Calculated properties

tetragonal ZrHfO$_4$ (100) (I$\bar{4}$m2) (4.0 Å slab) was studied in DFT (PBEsol) (remark: doubtful: it includes the strain energy of another functional's geometry), where its surface energy per unit area equals 0.90 J m⁻².
zinc-blende GaP (F-43m) was studied in DFT (PBEsol), where its lattice parameter along the a axis equals 5.444 angstrom, its ρ equals 4.146 g cm⁻³, its average distance from each atom to its closest neighbor equals 2.357 angstrom and its mean bond length at the Ga site for 4-fold coordination equals 2.357 angstrom. As measured, it has a = 5.45 Å (300 K) and a density of 4138 kg/m³ (zincblende, 298 K).
Within DFT (PBEsol), a film, in (0001) orientation, of Co (roughly 10 Å in thickness, outermost Co sites occupied by Cu) is found to have a density of electronic states g(E) within roughly 0.2 eV on either side of the Fermi level of 0.853 states/eV per atom, a near-E$_F$ spin polarization of -59.69 % and a maximum spin magnetic moment on a single atom of 1.702 μ_B.
tetragonal SnSb (100) (I$\bar{4}$m2) (14.9 Å slab) was studied in DFT (PBEsol), where its density of electronic states g(E) within roughly 0.2 eV on either side of the Fermi level equals 0.500 states/eV per atom.
Boron incorporated on the carbon sublattice (site 5 of 6) in monoclinic SnSi$_5$C$_6$ (Cm) (doped with 5.56% boron) was studied in DFT (PBEsol), where its lattice parameter along the a axis equals 11.83 angstrom, its lattice parameter b equals 3.155 angstrom, its length of lattice vector c equals 7.558 angstrom, its mean distance between the dopant and its 4 nearest neighbours equals 2.007 angstrom and its change in cell volume per atom equals 1.008 %.
Within DFT (PBEsol), anatase TiO$_2$ (110) (I4$_1$/amd) (5.3 Å slab) is found to have an IP of 7.26 eV. Experiment gives TiO2 (anatase, I41/amd) an ionisation energy of 7.3 eV (valence band maximum relative to vacuum).
A two-dimensional crystal of rhombohedral BiSbSTe$_2$ (R3m) (1-layer) was studied in MS2 (remark: doubtful), where its IP equals 6.11 eV.
Within DFT (LDA), iodine incorporated on the selenium sublattice (next to 2 Ti and 1 Zr) in a sheet of ZrTiSe$_2$Te$_2$ (doped with 25% iodine) (remark: doubtful) is found to have an E$_{vac}$ − E$_F$ of 4.96 eV.